According to ωB97M-V//r2SCAN+rVV10, O2 on alpha-cristobalite SiO2(101) bearing 4.9 surface OCH3 groups per nm² (coverage 0.61 per nm², reacted: O2H (with H from the surface, on C)) (remark: not checked against measurements; other products may be lower) has an E_ads for reactive adsorption from the gas phase (negative if exothermic) of -1.40 eV.
At the r2SCAN+rVV10//rev-vdW-DF2 level, SiH3Cl(a) → SiH2Cl(a) + H(a) on Si-terminated NiSi2(111) predosed to a coverage of 15.6 Ni atoms/nm² (1.15 nm² cell) (remark: the same calculation in rev-vdW-DF2 missed its lab check on clean surfaces' barriers; it binds differently on the clean surface) shows a change in transition-state energy from the clean surface, with both energies relative to the gas of -2.30 eV.
According to r2SCAN+rVV10, a freestanding Hf0.5Zr0.5O2 membrane with (211) faces and 5 cation layers, derived from the antipolar orthorhombic Pbca polymorph (indexed on a 10.0 × 5.2 × 5.1 Å cell, Hf and Zr in alternate planes, at +1.5% biaxial strain, bare) (remark: not checked against measurements; it may have no barrier to the lower form; only metastable) has a surface stress along the 7.39 Å cell edge (tensile positive) of 3.29 N/m, an in-plane surface stress normal to the 7.39 Å lattice vector (positive = tensile) of 3.55 N/m and a surface shear stress magnitude along the 7.39 Å cell vector of 0.00 N/m.
According to r2SCAN+rVV10, NF3/In0.5Ga0.5As(110), clean surface (coverage 0.69 per nm², intact) (remark: this method missed its lab check; the alloy is an ordered stand-in; at best metastable, as a reacted form is lower in r2SCAN+rVV10) has an E_ads (negative for stable adsorption) of -0.26 eV.
At the LAK on r2SCAN geometries level, an O atom (bonded to 2 Ga and 1 Zn; 3.54 Å from the defect) at an O vacancy holding one H (charge +1; as H on metal; the missing O was bonded to 2 Ga and 1 Zn; nearest metals Ga at 1.7 Å, Zn at 3.0 Å, Ga at 3.0 Å, Ga at 3.2 Å and Ga at 3.5 Å) in amorphous Ga-Zn oxide (Ga:Zn = 2:1) (remark: such values missed their lab check; a learned potential made the glass; includes a lasting rearrangement of the glass) shows an electric quadrupole coupling constant C_Q of the O-17 nucleus of 4.92 MHz.
At the PBE0-D3(BJ)//ωB97X-D3(BJ) level, the gas-phase protolysis of the aluminum complex Al(CH3CH(CH3)O)(CH3)2 by CH3SH to give Al(CH3CH(CH3)O)(CH3S)(CH3) + CH4 shows an enthalpy change of the reaction at 298 K of -107.9 kJ mol⁻¹.
At the r2SCAN meta-GGA level, P on Te's site in zinc-blende CdTe (space group F-43m) (in its lowest form at each charge) (remark: not checked against measurements) shows a relaxation volume in charge state -1 with the Fermi level at the valence band maximum of -23.8 Å^3, a relaxation volume (charge state -1, electron reservoir at the CBM) of -36.6 Å^3, a slope of defect formation energy vs. (001) biaxial tensile strain, charge state -1, Fermi level at VBM of 39 meV/% and a strain sensitivity of the charged-state formation energy at the VBM, q = -1, uniaxial tensile stress along [110], signed per unit tensile strain of 20 meV/%.
According to optB86b-vdW on r2SCAN geometries, Ag on Al's site in Ru2Al3 (space group I4/mmm) (the lowest of the inequivalent sites) (remark: not checked against measurements) has a dissolution energy of Ag with elemental bulk Ag and Al as reference states of 2.48 eV.
According to RPBE//r2SCAN+rVV10, a neutral Sb atom on N's site in H-covered AlN(0001) (H on three top atoms in four, 1.00 nm² cell) (remark: r2SCAN+rVV10 missed its lab check; includes a rearrangement of the surface) has a segregation energy from the sixth atomic layer to the fourth atomic layer (negative if favourable) of -0.95 eV.
According to r2SCAN on HSE06 geometries, Al on Hf's site next to F on O's site in HfO2 (space group Pca21) (charge -1, spin 1/2, on the O site with 3 Hf at a mean 2.10 Å, about C1 symmetry, nucleus: Hf with 7 O at 2.05 to 2.28 Å, 3.24 Å from the atom with the most spin) (remark: this charge is never the stable one; the electron may be partly the host's own) has a net spin within the atom's Voronoi cell of 0.212 electrons.
According to r2SCAN with HSE06 band edges, Be at the Dy position (BeDy) in Dy2O3 (space group Ia-3, cubic) (on the 8a site with 6 O neighbours at a mean 2.28 Å, with the pure elements as reservoirs) (remark: the guest's 4f shell is frozen; not checked against measurements) has a formation energy with the Fermi level at midgap of 5.39 eV and a stable charge state q at midgap EF of -1 e.
At the r2SCAN molecular dynamics level, one impact of a neutral 25 eV Ar atom on reconstructed F-terminated a-Al2O3 surface (incident along the normal, aimed at a point 0.1 Å from the highest Al atom, on a line that passes 0.84 Å from F 1.3 Å above the top and 0.10 Å from Al at the top, slab at 0 K, depths below the host's highest atom, negative above it) (remark: one trajectory, not a mean; a learned potential made the glass) shows a projectile depth in the 1.2 fs snapshot of -4.44 angstrom, a projectile depth in the 7.1 fs snapshot of -3.79 angstrom, a projectile depth in the 13 fs snapshot of -3.15 angstrom, a projectile depth in the 20.4 fs snapshot of -2.44 angstrom, a projectile depth in the 29.5 fs snapshot of -1.81 angstrom and a projectile depth in the 41.2 fs snapshot of -1.32 angstrom.
At the r2SCAN on HSE06 geometries level, a Ga vacancy complexed with an interstitial H atom (V_Ga–H_i) in zinc-blende GaP (charge 0, spin 1, about C3v symmetry, nucleus: Ga with 4 P at 2.36 to 2.38 Å, 2.36 Å from the atom with the most spin, mean of 6 alike) shows a net spin within the atom's Voronoi cell of 0.015 electrons.
At the r2SCAN meta-GGA level, an α-In2Se3-type monolayer of Ga2O3 (in a form with sixfold metals and the middle anion off-centre, on the polar form's lattice) (remark: not checked against measurements) shows a total-energy difference E − E(polar) of 111.68 meV per 5-atom cell.
At the optB88-vdW//rev-vdW-DF2 level, the surface step H2* → 2 H* over the Si-terminated (112) facet of the tetragonal polymorph of MoSi2 carrying 8.1 Cl per nm² (1.24 nm² cell) (remark: the same calculation in rev-vdW-DF2 missed its lab check on clean surfaces' barriers; the surface itself rearranges; the layer rearranges into a lower form than its reference; the layer has a lower arrangement that the search missed; counts from the reactant's rearranged layer; may include a further rebuilding of the surface; DFT didn't follow the whole path) shows an activation energy from the adsorbed reactant of 0.93 eV.
At the DD-RSH-CAM level, Gd at the Li position (GdLi) in ferroelectric LiO3Ta (space group R3c, rhombohedral) (remark: 4f levels left out) shows an E_CBM - E(1+/2+) of 0.33 eV.